{"formula": "interstitial C at the Σ5 (310)[001] STGB in CaF2-type CoSi2", "case": "one solute atom per 0.89 nm²", "xc": "RPBE", "remark": "not checked against measurements; it's nearly two separate defects in one place", "segregation energy from its most stable form, which pushes one Co off its site into an interstice, in bulk CoSi2 (negative if bound) (most stable site) [eV]": -1.21}